Simulation summary

clean (010) surface of β-Ga2O3, N atom (bonded to 2 C and Hf, and to Ga of the surface; N-C 1.49 to 1.50 Å, N-Hf 2.20 Å, N-surface Ga 2.02 Å) of intact adsorbed HfCp(NMe2)3, surface coverage 0.73 nm⁻²; PBEsol ΔSCF on r²SCAN+rVV10 geometries (remark: its lab check passed, but had no case like this; the surface is metastable, as it has a lower form; partly dissociated, with a bond stretched by over 18%; a bond of the surface opens); binding energy Eb of the nitrogen 1s level with respect to the vacuum level of the surface without adsorbates (calibrated to one measured line): 404.92 eV